When NaAsF4 [P21/c] is calculated with r2SCAN+rVV10, the electron effective mass along the c axis is 1.7 mₑ, the electron effective mass along [010] is 3.8 mₑ and the electron effective mass perpendicular to the bc plane is 18 mₑ.
We ran r2SCAN on CaAl2Si2 [P-3m1] and found that its bulk modulus B is 67 GPa.